## rhombohedral tantalum disulfide (space group R-3m, no. 166)
PBEsol results
density of states N(E) averaged over approximately EF ± 0.4 eV: 0.448 states/eV per atom

## monoclinic CoIrGeSi₃ (space group Cm, no. 8)
vdW-DF results
density of states N(E) averaged over approximately EF ± 0.4 eV: 0.343 states/eV per atom